{"compound": "rhombohedral ordered In0.5Ga1.5O3", "space_group": "#146", "system": "+2.4% axial strain along [0001] at fixed cross-section", "method": "PET-OMAD-S (machine-learned potential)", "remark": "without LO-TO splitting", "highest Γ-point phonon frequency [cm⁻¹]": 622}
{"compound": "monoclinic In3As2Sb", "space_group": "#6", "method": "MACE-MPA-0+D3(BJ) (machine-learned potential)", "remark": "without LO-TO splitting", "highest Γ-point phonon frequency [cm⁻¹]": 217}
{"compound": "trigonal ZrW5N6", "space_group": "#162", "method": "PET-OMat-S (machine-learned potential)", "remark": "without LO-TO splitting", "highest Γ-point phonon frequency [cm⁻¹]": 582}
{"compound": "tetragonal ordered Hf0.5Zr0.5N", "space_group": "#123", "method": "DFT (PBE)", "remark": "without LO-TO splitting", "highest Γ-point phonon frequency [cm⁻¹]": 493}